## orthorhombic Ge1 Pd2 Si1 in Pmc2_1, orthorhombic
PET-OMat-S (machine-learned potential) results
K_0: 133 GPa

## trigonal Cd6 Se1 Te5 in P31m, trigonal
Stillinger-Weber (force field) results
K_0: 44 GPa

## Hg2ZnSTe2 in Imm2
DFT-PBEsol results
K_0: 50 GPa

## orthorhombic Ge1 O8 Si1 Sn2 in Pmmm, orthorhombic
SevenNet-0 (machine-learned potential) results
K_0: 219 GPa

## monoclinic Al1 Ga2 In4 N8 Sc1 in C2, monoclinic
GFN1-xTB (tight binding) results
K_0: 85 GPa

## monoclinic O7 Sc2 Si1 Ti1 in Cm, monoclinic
DFT-PBE results
K_0: 141 GPa

## orthorhombic Ru-Pt compound Ru11Pt in Pmm2, orthorhombic
DFT-PBE results
K_0: 307 GPa

## SnGe2Si3N8 in Pm
DFT-PBEsol results
K_0: 172 GPa

## trigonal hafnium tungsten aluminum carbide Hf3WAl2C2 in P3m1, trigonal
PET-OMat-S (machine-learned potential) results
K_0: 152 GPa

## PdPt3Ge2Si2 in Pm
PET-MAD-S 1.6 (machine-learned potential) results
K_0: 152 GPa

## orthorhombic Ag-In-Bi compound Ag4In7Bi in Amm2, orthorhombic
MACE-MPA-0 (machine-learned potential) results
K_0: 45 GPa

## monoclinic Cd1 Pb1 Se1 Sn1 Te2 in Cm, monoclinic
PET-OMat-S (machine-learned potential) results
K_0: 24 GPa

## tetragonal Ni-Cu-Al compound NiCuAl2 in P4/mmm, tetragonal
DFT-PBEsol results
K_0: 152 GPa

## Na3SbSe2S2 in Fmm2
PET-OMat-S (machine-learned potential) results
K_0: 17 GPa

## tetragonal zirconium molybdenum telluride ZrMoTe8 in P422, tetragonal
PET-OMAD-S (machine-learned potential) results
K_0: 35 GPa

## Mn2Fe2Ni3Pt9 in I4/mmm
PET-OMat-S (machine-learned potential) results
K_0: 159 GPa